When Ba2EuCaMg2 (space group I4/mmm) is calculated with DFT-PBEsol (remark: not the ground state), the net moment is 1.29 μB/atom.